compound & system & functional & result \\
\hline
monoclinic (P21/c) ZrO2 with Ce on 12.5% of the cation sites, with the dopants filling adjacent cation planes in turn, normal to the polar phase's b axis & stress-free, Zr28Ce4O64 cell & r²SCAN+rVV10 & monoclinic cell angle 98.5 deg; average volume per cation 35.84 Å^3 \\
ZrO2:Sc,Mo (6.25 and 3.12 cat%, respectively) in the monoclinic P21/c phase & stress-free, one quasi-random Zr29Sc2MoO64 cell & r²SCAN+rVV10 & monoclinic cell angle 99.2 deg; average volume per cation 34.82 Å^3 \\
monoclinic (P21/c) HfO2 with N on 1.56% of the anion sites and F on 1.56% of the anion sites & stress-free, Hf32O62NF cell & r²SCAN+rVV10 & monoclinic cell angle 99.4 deg; average volume per cation 34.35 Å^3 \\
monoclinic (P21/c) HfO2 with Y on 3.12% and Gd on 3.12% of cation sites and compensating vacancies on 1.56% of O sites & stress-free, one quasi-random Hf30YGdO63 cell & r²SCAN+rVV10 & monoclinic cell angle 99.1 deg; average volume per cation 34.64 Å^3 \\
monoclinic (P21/c) Hf0.5Zr0.5O2 with Al on 12.5% of the cation sites and Ta on 12.5% of the cation sites & stress-free, one quasi-random Hf12Zr12Al4Ta4O64 cell & r²SCAN+rVV10 & monoclinic cell angle 98.4 deg; average volume per cation 33.58 Å^3 \\
monoclinic P21/c phase of ZrO2 with 1.56% of the O atoms removed for charge compensation and 6.25% of the cations replaced by Al, layer by layer, in adjacent cation planes normal to the b axis of the ferroelectric phase & stress-free, Zr30Al2O63 cell & r²SCAN+rVV10 & monoclinic cell angle 99.2 deg; average volume per cation 34.86 Å^3 \\
monoclinic P21/c Hf0.5Zr0.5O2 doped with 25% Ti on the cation sites & stress-free, one quasi-random Hf12Zr12Ti8O64 cell & r²SCAN+rVV10 & monoclinic cell angle 99.2 deg; average volume per cation 33.37 Å^3 \\
monoclinic (P21/c) ZrO2 supercell with 6.25 Sr atoms per 100 cation sites and 3.12 compensating vacancies per 100 O sites, with the dopants filling consecutive cation planes stacked along [001] of the polar phase & stress-free, Zr30Sr2O62 cell & r²SCAN+rVV10 & monoclinic cell angle 99.9 deg; average volume per cation 35.45 Å^3 \\
monoclinic (P21/c) HfO2 with In on 3.12% of the cation sites and Nb on 3.12% of the cation sites & stress-free, one quasi-random Hf30InNbO64 cell & r²SCAN+rVV10 & monoclinic cell angle 99.2 deg; average volume per cation 34.23 Å^3 \\
monoclinic ZrO2, space group P21/c, doped with antimony (12.5% of cation sites) and containing 3.12% compensating oxygen vacancies & stress-free, one quasi-random Zr28Sb4O62 cell & r²SCAN+rVV10 & monoclinic cell angle 98.6 deg; average volume per cation 35.88 Å^3 \\
monoclinic (P21/c) Hf0.5Zr0.5O2 with Gd on 6.25% of the cation sites, Ga on 6.25% of the cation sites and compensating vacancies on 3.12% of the O sites & stress-free, one quasi-random Hf14Zr14Gd2Ga2O62 cell & r²SCAN+rVV10 & monoclinic cell angle 98.6 deg; average volume per cation 34.80 Å^3 \\
monoclinic (P21/c) ZrO2 with Gd on 12.5% of the cation sites and Nb on 12.5% of the cation sites & stress-free, one quasi-random Zr24Gd4Nb4O64 cell & r²SCAN+rVV10 & monoclinic cell angle 98.8 deg; average volume per cation 35.35 Å^3 \\
monoclinic HfO2, space group P21/c, doped with scandium (6.25% of cation sites) and containing 1.56% compensating oxygen vacancies & stress-free, one quasi-random Hf30Sc2O63 cell & r²SCAN+rVV10 & monoclinic cell angle 99.3 deg; average volume per cation 34.26 Å^3 \\
monoclinic (P21/c) ZrO2 with Ca on 3.12% of the cation sites and Ta on 6.25% of the cation sites & stress-free, one quasi-random Zr29Ta2CaO64 cell & r²SCAN+rVV10 & monoclinic cell angle 99.1 deg; average volume per cation 34.93 Å^3 \\
monoclinic Hf0.5Zr0.5O2, space group P21/c, doped with europium (6.25% of cation sites) and containing 1.56% compensating oxygen vacancies & stress-free, one quasi-random Hf15Zr15Eu2O63 cell & r²SCAN+rVV10 & monoclinic cell angle 99.0 deg; average volume per cation 35.14 Å^3 \\
monoclinic (P21/c) ZrO2 with La on 6.25% and Al on 6.25% of cation sites and compensating vacancies on 3.12% of O sites & stress-free, one quasi-random Zr28La2Al2O62 cell & r²SCAN+rVV10 & monoclinic cell angle 98.1 deg; average volume per cation 35.08 Å^3 \\
monoclinic (P21/c) HfO2 with Gd on 6.25% of the cation sites, Ce on 3.12% of the cation sites and compensating vacancies on 1.56% of the O sites & stress-free, one quasi-random Hf29Gd2CeO63 cell & r²SCAN+rVV10 & monoclinic cell angle 98.7 deg; average volume per cation 34.83 Å^3 \\
HfO2:Lu,Nb (3.12 and 3.12 cat%, respectively) in the monoclinic P21/c phase & stress-free, one quasi-random Hf30LuNbO64 cell & r²SCAN+rVV10 & monoclinic cell angle 99.3 deg; average volume per cation 34.27 Å^3 \\
ZrO2:Ba,Nb (3.12 and 6.25 cat%, respectively) in the monoclinic P21/c phase & stress-free, one quasi-random Zr29Nb2BaO64 cell & r²SCAN+rVV10 & monoclinic cell angle 98.7 deg; average volume per cation 35.20 Å^3 \\
Ta-doped monoclinic ZrO2 (P21/c) with 12.5% of cation sites doped and charge-compensating cation vacancies on 3.12% of cation sites & stress-free, one quasi-random Zr27Ta4O64 cell & r²SCAN+rVV10 & monoclinic cell angle 99.1 deg; average volume per cation 34.56 Å^3 \\
monoclinic HfO2, space group P21/c, doped with strontium (3.12% of cation sites) and containing 1.56% compensating oxygen vacancies & clamped to the polar phase's (001) plane at 0% biaxial strain, in its own lowest orientation, one quasi-random Hf31SrO63 cell & r²SCAN+rVV10 & monoclinic cell angle 98.5 deg; average volume per cation 34.24 Å^3; average in-plane normal stress, (σ1 + σ2)/2, tension positive -0.9 GPa \\